Simulation summary

C₂H₁₀N₂OS₃W (P2₁/c, no. 14) / r2SCAN+rVV10 / dNN(N–H) 1.03 Å / dNN(H–C) 1.09 Å / dNN(H–O) 1.73 Å / dNN(W–O) 1.77 Å / dNN(W–S) 2.18 Å
TiFe3Ni12 (P4/mmm) / r2SCAN meta-GGA / dNN(Fe–Ni) 2.48 Å / Ni–Ni nearest-neighbor distance 2.48 Å / dNN(Ti–Ni) 2.49 Å
CoGa4 (R-3m) / r2SCAN meta-GGA / dNN(Co–Ga) 2.39 Å
RbIrTeO6 (P312) / r2SCAN meta-GGA / dNN(Te–O) 1.95 Å / dNN(Ir–O) 1.96 Å / dNN(Rb–O) 2.90 Å
La₆Bi₃SbAs₂ (C2/m, no. 12) / r2SCAN+rVV10 / dNN(La–As) 3.11 Å / dNN(La–Sb) 3.22 Å / dNN(La–Bi) 3.25 Å
monoclinic Mg₄Zn₇ / r2SCAN meta-GGA / Zn–Zn nearest-neighbor distance 2.47 Å / Mg–Mg nearest-neighbor distance 2.78 Å / dNN(Mg–Zn) 2.83 Å
Ca2Ni4SnSb3 (P-4m2) / r2SCAN meta-GGA / dNN(Ni–Sb) 2.49 Å / dNN(Ni–Sn) 2.56 Å / dNN(Ca–Ni) 3.28 Å
Fe₂AlO₄ (I4̄m2, no. 119) / r2SCAN+U / dNN(Al–O) 1.79 Å / dNN(Fe–O) 2.04 Å
Nb₂VC₂ (C2/m, no. 12) / r2SCAN meta-GGA / dNN(V–C) 1.98 Å / dNN(Nb–C) 2.13 Å
Sr₂PdCuAl₄ (Amm2, no. 38) / r2SCAN meta-GGA / dNN(Cu–Al) 2.49 Å / dNN(Pd–Al) 2.56 Å / dNN(Sr–Pd) 3.12 Å / dNN(Sr–Cu) 3.14 Å
Pb₂YTaO₆ (C2/m, no. 12) / r2SCAN meta-GGA / dNN(Ta–O) 1.98 Å / dNN(Y–O) 2.25 Å / dNN(Pb–O) 2.55 Å
YZn₃ (Pmmn, no. 59) / r2SCAN meta-GGA / Zn–Zn nearest-neighbor distance 2.60 Å / dNN(Y–Zn) 3.06 Å